Calculated properties

compound	space group	case	theory	remark	quadrupole coupling eQVzz/h of ⁴⁷Ti [MHz]
wurtzite GaN	P63mc	interstitial Ti, charge +1, spin 3/2, about C3v symmetry, nucleus: Ti with 6 N at 2.18 to 2.38 Å and 6 Ga at 2.34 to 2.56 Å, part of the defect and with the most spin	PBEsol on HSE06 geometries	not checked against measurements; the ground state is unsure	11.7
monoclinic ordered Hf₀.₅Zr₀.₅O₂	No. 7	titanium at the hafnium position, polar orthorhombic phase, Hf and Zr in alternate (001) planes, charge +1, spin 1/2, about C1 symmetry, nucleus: Ti with 7 O at 1.89 to 2.30 Å, part of the defect, 2.14 Å from the atom with the most spin	DD-PBE0 on HSE06 geometries	not checked against measurements; a lower, rearranged state exists	32.8
anatase TiO₂	No. 141	iron at the titanium position, charge +1, spin 3/2, about D2d symmetry, nucleus: Ti with 6 O at 1.88 to 2.01 Å, 3.04 Å from the atom with the most spin, mean of 4 alike	r²SCAN on HSE06 geometries	not checked against measurements; a lower, rearranged state exists	7.51
baddeleyite-type HfO₂	-	titanium at the hafnium position, charge +1, spin 1/2, about C1 symmetry, nucleus: Ti with 7 O at 1.88 to 2.24 Å, part of the defect, 2.07 Å from the atom with the most spin	DD-PBE0 on HSE06 geometries	not checked against measurements	11.4